Crystal	Method	Net Bader charge on the adsorbate in the transition state [e]	Zero-point correction to the forward barrier [eV]
*Ir(CH2CHCH2)2 + *O → *Ir(CH2CHCH2)(CH2CHCH) + *OH on Ir(111)	rev-vdW-DF2	-0.67	-0.15